Formula  Functional  Remark  200 °C forward rate constant, log10(k/s⁻¹)  300 °C forward rate constant, log10(k/s⁻¹)  400 °C forward rate constant, log10(k/s⁻¹)  log10 of the reverse reaction rate per site in s⁻¹ at unit coverages and 300 °C
CH₂NCH₂* dissociation to CH₂N* + CH₂* on Si-terminated WSi₂(112) (tetragonal phase)  harmonic transition-state theory on RPBE//rev-vdW-DF2  the surface itself rearranges  -7.9  -4.2  -1.5  -3.8